First-principles data

DFT-r2SCAN gives vacant N site near the boundary between Al2O3 and Al0.25Ga0.75N(0001) (Ga-face Al0.25Ga0.75N(0001)/Al2O3, interface no. 1, 1.5 Å on the Al0.25Ga0.75N side) (remark: one site in one model; a metastable level in HSE06; the defect moves or rebonds away from this site; includes a wider rearrangement of the stack; a lower state of another sort isn't counted; an unsure charge correction; the same calculation in HSE06 missed its lab check) a defect transition level (+3/+2) above EV of Al0.25Ga0.75N of 1.60 eV.
DFT-r2SCAN gives Si on Ga's site with added H near the interface of Si3N4 on the polar faces of Al0.25Ga0.75N (depth 3.2 Å in Al0.25Ga0.75N from interface 1 between metal-polar (0001) Al0.25Ga0.75N and Si3N4) (remark: one site in one model; the passivant doesn't stay bonded at the defect; its depth differs with its charge; the same calculation in HSE06 missed its lab check) a defect transition level (+2/+1) above EV of Al0.25Ga0.75N of 2.07 eV and a defect transition level (+1/0) above EV of Al0.25Ga0.75N of 2.22 eV.
DFT-HSE06 gives a Ga vacancy near the interface of SiO2 on the polar faces of Al0.25Ga0.75N (5.8 Å into the Al0.25Ga0.75N from interface 1, the metal face, (0001), of Al0.25Ga0.75N against SiO2, at a site bonded to 4 N) (remark: one site in one model; a metastable level; the defect moves or rebonds away from this site; not converged with the cell's size; a broken-symmetry spin state; this method missed its lab check) a defect transition level (+2/+1) above EV of Al0.25Ga0.75N of 1.43 eV, an E_CBM(Al0.25Ga0.75N) − ε(+2/+1) of 2.28 eV, an ε(+2/+1) − E_VBM, a-SiO2 of 2.33 eV and a trap level (+2/+1) below EC of a-SiO2 of 5.14 eV.